1. TiNb2Mo in Immm: HSE06 (remark: doubtful: it includes the strain energy of another functional's geometry) formation energy -0.1 eV/atom
2. rhombohedral NaLi2Rh3Te6 in No. 148: optB88-vdW (remark: doubtful: it includes the strain energy of another functional's geometry) formation energy -0.6 eV/atom
3. trigonal LiGeBiTe3 in No. 156: rev-vdW-DF2 formation energy -0.4 eV/atom
4. orthorhombic Rh3Cu2Ag2 in No. 38: PET-OMat-S (machine-learned potential) formation energy 0.1 eV/atom